First-principles data

RuNi3SiGe3 in Pm by MACE-MPA-0 (machine-learned potential) -> bulk modulus B 141 GPa